Simulation summary

Within r²SCAN+D3(BJ)-ATM+SOC, InGaAl4P2Sb4 [Cm] is found to have a m_h* (harmonic average over directions) of 0.186 m_e and a mixing energy relative to GaAl₂PSb₂ and InAl₂PSb₂ in the Imm2 structure of 1.048 meV per atom. Ga₂Te₅ [C2/m, No. 12] was studied in r²SCAN+D4, where its m_h* (harmonic average over directions) equals 0.304 m_e.